Within HSEsol, the (100) surface of rutile SnO2 (space group P42/mnm) (7.1 Å film) is found to have an electron affinity χ of 6.17 eV. Experimentally, SnO2 (P42/mnm) has an electron affinity of 4.3 eV. Within PBE+D3, the (11-20) surface of CdHgTe2 (space group P3m1) (9.2 Å film) is found to have an electron affinity χ of 3.98 eV.